Calculated properties

GGA-PBEsol run on ordered Al0.5In0.5BN2 (P3m1), superlattice with a 3 + 3 repeat finished: volume = 9.2 Å³ per atom
GGA-PBE run on Nb2TiTaC2 (P3m1), superlattice with a 1 + 1 repeat finished: formation energy = -0.60 eV per atom